Computed values

## N4Sc3Zr2 (R-3m)
N12 results
volume: 12.8 Å³ per atom

## Ru13Sn3 (Pm-3m)
PET-OMat-S (machine-learned potential) results
volume: 15.3 Å³ per atom

## Mn3TaZr2 (P4/mmm)
DFT-PBEsol results
volume: 14.9 Å³ per atom

## Ag5F4I (I4/m)
PET-MAD-S 1.6 (machine-learned potential) results
volume: 17.3 Å³ per atom